{"formula": "Ni2FeSi", "sg": "Fm-3m", "case": "on the lattice of Ru2FeSi", "xc": "MACE-MPA-0 (machine-learned potential)", "remark": "without LO-TO splitting", "top optical phonon [cm-1]": 193}
{"formula": "orthorhombic MnFePt2", "sg": "Pmmm, no. 47", "xc": "PW91", "energy of formation [eV/atom]": -0.41}
{"formula": "trigonal Cd3Mg3SSe5", "sg": "P3m1, no. 156", "xc": "HSE06 hybrid DFT", "theoretical smallest direct gap [eV]": 2.339}
{"formula": "rhombohedral RhCo", "sg": "R-3m, no. 166", "xc": "DFT (PBEsol)", "density [g/cm³]": 11.00, "mean distance to the nearest neighbour [Å]": 2.569, "lattice constant a [Å]": 2.602, "lattice constant c [Å]": 12.50, "shortest distance from Rh to another atom [Å]": 2.569}